Calculated properties

Task: estimate the HSE06 on r2SCAN geometries result for a Ga atom (bonded to 5 O; 3.66 Å from the defect) at interstitial H (charge -1; as H on metal; nearest metals In at 1.7 Å, In at 3.0 Å, Ga at 3.1 Å, Ga at 3.3 Å and Ga at 3.6 Å) in amorphous In-Ga-Zn oxide (In:Ga:Zn = 2:3:1) (remark: such values missed their lab check; a learned potential made the glass; usually not the lowest form at this charge).
Answer: ⁷¹Ga quadrupolar coupling constant C_Q -7.8 MHz

Q: What does DFT (r2SCAN) give for a Ga atom (bonded to 4 O; to 5 O without the defect; 3.31 Å from the defect) at an O vacancy with two H 3.9 and 4.1 Å away (charge 0; as two H on metals; the missing O was bonded to 3 Ga; the metals nearest to the vacant site are Ga at 2.1 Å, Ga at 2.1 Å, Ga at 2.8 Å, Ga at 2.9 Å and Ga at 2.9 Å) in amorphous oxide of In and Ga in the atomic ratio 1:5 (remark: such values missed their lab check; a learned potential made the glass; includes a lasting rearrangement of the glass)?
A: The ⁷¹Ga quadrupolar coupling constant C_Q is 19.4 MHz and the electric-field-gradient (EFG) asymmetry η is 0.51.

Q: What does HSE06 on r2SCAN geometries give for a Ga atom (bonded to 4 O; 2.17 Å from the defect) at an O vacancy (charge +2; the missing O was bonded to 1 Ga and 2 Zn; nearest metals Zn at 1.9 Å, Ga at 2.2 Å, Zn at 2.6 Å, Ga at 3.2 Å and Ga at 3.9 Å) in amorphous oxide of Ga and Zn in the atomic ratio 1:2 (remark: such values missed their lab check; a learned potential made the glass; includes a lasting rearrangement of the glass)?
A: The ⁷¹Ga quadrupolar coupling constant C_Q is 22.8 MHz.

Q: What does DFT (r2SCAN) give for a Ga atom (bonded to 4 O; 3.40 Å from the defect) at an O vacancy holding one H (charge +1; as H on metal; the missing O was bonded to 2 Ga and 1 Zn; nearest metals Zn at 1.7 Å, Ga at 1.8 Å, Ga at 3.1 Å, Ga at 3.3 Å and Ga at 3.3 Å) in amorphous Ga-Zn oxide (Ga:Zn = 2:1) (remark: such values missed their lab check; a learned potential made the glass; the sign means little, as η is near 1)?
A: The ⁷¹Ga quadrupolar coupling constant C_Q is 16.0 MHz and the electric-field-gradient (EFG) asymmetry η is 0.91.